DFT results

According to LDA, Sn2SSe3 (P3m1, no. 156) has an arithmetic mean of the Voigt and Reuss shear moduli of 21.83 GPa, a Young's modulus (Voigt–Reuss–Hill average) of 55.10 GPa, an elastic stiffness coefficient c11 of 119.8 GPa, an elastic stiffness coefficient c12 of 33.35 GPa and an elastic stiffness coefficient c13 of 21.57 GPa.
At the PBEsol level, Cs2Ni3P2I2 (Fmm2) (+1% biaxial strain in the (100) plane) shows a longest Cs–neighbour distance in the first coordination sphere of 3.962 Å and a strain component in the direction normal to (100) of -0.696 %.
At the PBE level, BaFe2As4 (Fddd, no. 70) shows an E_f of -0.39 eV per atom.
According to PBEsol, niobium(II) sulfide (NbS) (P-6m2, no. 187) has an elastic stiffness coefficient c13 of 139.0 GPa, an elastic stiffness coefficient c33 of 398.3 GPa, an elastic stiffness coefficient c44 of 129.2 GPa, a Poisson's ratio (Hill) of 0.269, a longitudinal sound velocity v_l (polycrystalline) of 7.085 km/s and a shear sound speed (polycrystalline) of 3.980 km/s.